Computed values

Nb9Ni4Si (I4/mcm, no. 140)
functional: r²SCAN
average Bader volume of Nb: 15.6 Å^3
average Bader volume of Ni: 14.4 Å^3
average Bader volume of Si: 16.6 Å^3

LuTc2 Laves phase
functional: r²SCAN
average Bader volume of Lu: 14.0 Å^3
average Bader volume of Tc: 19.4 Å^3

MnTi2GeO6 (R3, no. 146)
functional: r²SCAN+U
average Bader volume of Mn: 10.8 Å^3
average Bader volume of Ti: 6.9 Å^3
average Bader volume of Ge: 13.9 Å^3
average Bader volume of O: 13.1 Å^3

Sr2RhPdZn (Imm2, no. 44)
functional: r²SCAN
average Bader volume of Sr: 19.8 Å^3
average Bader volume of Rh: 28.2 Å^3
average Bader volume of Pd: 27.5 Å^3
average Bader volume of Zn: 20.7 Å^3

CsRbSeO3 (P-3m1, no. 164)
functional: r²SCAN
average Bader volume of Cs: 35.9 Å^3
average Bader volume of Rb: 25.8 Å^3
average Bader volume of Se: 20.5 Å^3
average Bader volume of O: 18.1 Å^3

ZnIn8Bi2 (Immm)
functional: r²SCAN
average Bader volume of Zn: 19.6 Å^3
average Bader volume of In: 26.7 Å^3
average Bader volume of Bi: 34.5 Å^3

Pd2CuGa6 (P-3m1)
functional: r²SCAN
average Bader volume of Pd: 20.3 Å^3
average Bader volume of Cu: 15.0 Å^3
average Bader volume of Ga: 15.9 Å^3

Mg3Ag13 (P4mm, no. 99)
functional: r²SCAN
average Bader volume of Mg: 6.2 Å^3
average Bader volume of Ag: 20.0 Å^3